Simulation summary

According to r2SCAN ΔSCF, a Zn atom (with a share of the trapped electrons; neighbours O at 1.97, 2.01 and 2.43 Å; nearest metal Zn at 2.43 Å; 1.48 Å from the defect) at an O vacancy (charge 0; the missing O was bonded to 1 In and 3 Zn; nearest metals Zn at 1.5 Å, Zn at 1.7 Å, Zn at 1.8 Å, In at 2.8 Å and In at 2.9 Å) in amorphous In-Zn oxide (In:Zn = 1:2) (remark: not checked against measurements; a learned potential made the glass) has a ΔBE(Zn 2p) relative to the Zn mean in the defect-free film of 0.65 eV.